We ran DFT-HSE06 on the (112̄0) facet of trigonal HfNTi (space group P3m1) (6.2 Å slab) and found that its vacuum work function is 3.12 eV.
When the (110) facet of cubic AsCuZn (space group F4̄3m) (8.1 Å slab) is calculated with r²SCAN+rVV10, the surface energy σ is 0.99 J/m2.
We ran r²SCAN+SOC on the (110) facet of cubic MoNbW₂ (space group Fm3̄m) (9.0 Å slab) (remark: doubtful: it includes the strain energy of another functional's geometry) and found that its surface energy σ is 3.12 J/m2.
We ran DFT-PBEsol on triclinic Au₂Co₂NiPt₃ (space group P1̄) and found that its lattice constant a is 2.744 Å, its lattice constant b is 4.652 Å, its cell parameter along the c axis is 9.340 Å, its volumetric mass density is 17.17 g/cm^3, its average nearest-neighbour interatomic distance is 2.552 Å and its mean nearest-neighbour (NN) distance of gold for a coordination number of 12 is 2.789 Å.
When the (111) facet of cubic BNb₂Ru₆ (space group Fm3̄m) (4.5 Å slab) is calculated with DFT-HSE06 (remark: doubtful: it includes the strain energy of another functional's geometry), the surface energy σ is 2.87 J/m2.
We ran rVV10+SOC on a sheet of UO2F2 (space group R-3m) (4 layers) and found that its direction-averaged hole mass mh (harmonic mean) is 4.716 m_0.
We ran DFT-HSE06 on Sn incorporated on the In sublattice (Sn_{In}) (site 1 of 3) in hexagonal In₂Pt₃ (space group P6₃/mmc) (1 of 16 replaced) and found that its electronic DOS in a window of about ±0.4 eV centered on the Fermi energy is 0.170 states/eV per atom.
When a freestanding sheet of tetragonal BrCa₂FeO₃ (space group P4/nmm) (2 ML) is calculated with r²SCAN+D3(BJ) (remark: not the ground state), the cleavage energy Ecl is 0.32 J/m2.
We ran optB86b-vdW+SOC on the (112̄0) facet of hexagonal Hg₂U (space group P6/mmm) (5.1 Å slab) (remark: doubtful: differences from other cells or methods may come from unequal k-meshes, smearings or other settings) and found that its net spin moment is 1.09 μ_B/atom.
We ran DFT-r2SCAN on the (100) facet of tetragonal B₄Sc (space group P4/mbm) (6.9 Å slab) and found that its electronic DOS in a window of about ±0.2 eV centered on the Fermi energy is 0.167 states/eV per atom.
We ran DFT-r2SCAN on monoclinic AlAs₅Ga₅P (space group Cm) and found that its lattice constant a is 17.36 Å, its lattice constant b is 3.983 Å and its cell parameter along the c axis is 7.967 Å.
When orthorhombic Ca₂GeIn₂Sr (space group Cmcm) is calculated with DFT-PBEsol, the electronic DOS in a window of about ±0.4 eV centered on the Fermi energy is 0.506 states/eV per atom.
We ran vdW-DF2 on Ti incorporated on the vanadium sublattice (Ti_{V}) in orthorhombic NiPtRuV (space group Pmmm) (1 of 8 replaced) (remark: doubtful: it includes the strain energy of another functional's geometry) and found that its substitutional energy is -1.18 eV.
We ran DFT-PBEsol on H incorporated on the O sublattice (H_{O}) (3-fold site) in fergusonite O₄TaY (space group C2/c) (1 of 16 replaced) and found that its net spin magnetization integrated over the cell is 1 μ_B.
When Se substituting for Te (site 2 of 3) in Sc5Te8 (space group C2/m) (1 in 16) is calculated with WC (remark: doubtful: it includes the strain energy of another functional's geometry), the substitutional energy is -0.77 eV.
When monoclinic AlSc₃Se₄Te₂ (space group C2) is calculated with DFT-HSE06, the bulk modulus B0 is 48 GPa.
We ran SOGGA on tetragonal Ag₂Al₂Ba (space group P4/nmm) (remark: doubtful: it includes the strain energy of another functional's geometry) and found that its E_form is -0.18 eV atom⁻¹.
We ran vdW-DF-C09 on Al substituting for In (site 3 of 4) in In4Ga3As7 (space group Cm) (1 in 12) (remark: doubtful: it includes the strain energy of another functional's geometry) and found that its substitutional energy is -0.57 eV.
We ran rev-vdW-DF2 on monoclinic Br₄Cl₂HfZr (space group C2) and found that its E_form is -1.71 eV atom⁻¹.
When a neutral K-on-Cs antisite defect (K_{Cs}) (site 3 of 3) in monoclinic Ag₂Cs₃KSb₂ (space group Pm) (32-atom supercell, referenced to the pure elements) is calculated with r²SCAN+D3(BJ)-ATM, the E_f is 0.18 eV.
We ran DFT (LDA) on a neutral Cu-on-Pd antisite defect (Cu_{Pd}) in tetragonal Au₆CuPd (space group P4/mmm) (cell size N_atoms = 32) and found that its electronic DOS in a window of about ±0.4 eV centered on the Fermi energy is 0.298 states/eV per atom.
When hexagonal C₂CrMo (space group P6₃/mmc) is calculated with DFT-r2SCAN, the electronic DOS in a window of about ±0.4 eV centered on the Fermi energy is 0.555 states/eV per atom.
When cubic AuTiTl (space group F4̄3m) is calculated with DFT-r2SCAN, the bulk modulus B0 is 111 GPa.
We ran DFT-HSE06 on the (112̄0) facet of rhombohedral Al₅As₂Sb₃ (space group R3m) (4.2 Å slab) and found that its E_vac − E_VBM is 5.76 eV.
When a neutral Mg-on-La antisite defect (Mg_{La}) in tetragonal La₂MgSn₉ (space group P4/mmm) (cell size N_atoms = 24) is calculated with DFT-r2SCAN, the mean radial shift ⟨Δr⟩ of the defect's first neighbours (negative if inward) is -0.115 Å and the greatest distance moved by any host atom is 0.231 Å.
When W incorporated on the Ti sublattice (W_{Ti}) (site 5 of 5) in rhombohedral Hf₂N₈Ti₅Zr (space group R3m) (doped with 6.67% tungsten) is calculated with DFT-r2SCAN, the lattice constant a is 3.088 Å, the cell parameter along the c axis is 60.24 Å, the mean distance between the dopant and its 6 nearest neighbours is 2.187 Å and the ΔV/V (per-atom volumes) is 0.102 %.
When tetragonal AlAu₂LaZn (space group I4̄m2) is calculated with DFT-PBEsol, the mean atomic volume is 20.5 Å³/atom.
When tetragonal AlI₄Na (space group I4̄) is calculated with HISS+SOC, the computed Eg^dir is 5.101 eV.
We ran DFT-HSE06 on monoclinic In₂PSb (space group C2) and found that its computed electronic band gap is 0.57 eV.
We ran DFT-r2SCAN on Cl incorporated on the O sublattice (Cl_{O}) (site 2 of 4) in monoclinic CaGe₂MnO₇ (space group C2) (1 of 21 replaced) and found that its computed widest gap in the density of states around EF is 0.955 eV and its computed E_LUMO − E_HOMO is 0.955 eV.
We ran DFT-r2SCAN on Sn incorporated on the As sublattice (Sn_{As}) in trigonal As₂BaLaNi₂ (space group P3̄m1) (1 of 8 replaced) and found that its lattice constant a is 4.173 Å, its cell parameter along the c axis is 9.059 Å, its mean distance between the dopant and its 3 nearest neighbours is 2.566 Å and its ΔV/V (per-atom volumes) is 2.379 %.
We ran DFT-PBEsol on Ga substituting for Sn (next to 11 Ag and 1 Sn) in Ag8Sn3 (space group C2/m) (1 in 9) and found that its substitutional energy is -0.05 eV.